Computed values

- Ta-W-Mn compound Ta3WMn8 in P1: r²SCAN mean Bader basin volume V_Bader of Ta 15.7 Å^3, mean Bader basin volume V_Bader of W 18.7 Å^3, mean Bader basin volume V_Bader of Mn 12.6 Å^3